Within r2SCAN+rVV10, a surface Si atom (bonded to 2 H and 2 Si; 0.1 Å above the adsorbate-free surface's top heavy atom) beside adsorbed atomic H on H-terminated Si(100)-(2×1) (one H per dimer atom) (at a coverage of 0.85/nm²) (remark: a bond of the surface opens) is found to have a d_min(Si–H) of 1.49 Å, a Si-H bond length (max) of 1.50 Å and a bonded Si–Si distance of 2.35 Å.